{"formula": "hexagonal AlRbPH", "sg": "P6_3mc", "case": "As atom occupying a P lattice site, substituted fraction x = 1/18", "xc": "r²SCAN+rVV10", "substitutional energy [eV]": 0.09}
{"formula": "ScAg5", "sg": "P4/mmm", "case": "Li substituting for Ag (next to 9 Ag and 1 Sc), 1 in 20", "xc": "r²SCAN+SOC", "remark": "doubtful: it includes the strain energy of another functional's geometry", "substitutional energy [eV]": -0.35}